First-principles data

Calculations on Y3SBr7 (#156) with r2SCAN+rVV10 yield an effective mass of electrons of 1.40 m_0. With r2SCAN meta-GGA, we obtain for Y(SeO3)F (#11) an effective mass of electrons of 1.90 m_0. With r2SCAN meta-GGA, we obtain for CaOBr2 (#8) an effective mass of electrons of 0.67 m_0. Calculations on RhAsSe (#198) with r2SCAN meta-GGA yield an effective mass of electrons of 0.67 m_0.